Calculated properties

With r2SCAN, we obtain for Mg substituting for Mo at the coincidence interface of tetragonal MoSi2(110) with Ti-terminated TiN(111) (energetically preferred site, 0.71 nm² of interface per solute atom, 4:9 surface cells matched at 0.1°, mismatch strain of 0.9% and 0.6% taken up by TiN) (remark: an idealized interface, with no sites tried inside the TiN) a closest Mg-Si separation at the solute atom of 2.53 angstrom, a closest Mg-Ti separation at the solute atom of 2.65 angstrom, a closest Mg-Mo separation at the solute atom of 3.05 angstrom, a q_Bader of the Mg solute of 1.55 e, an on-site moment of the Mg solute by Hirshfeld population analysis of 0.00 μ_B and a Voronoi atomic volume of segregated Mg of 15.3 Å3.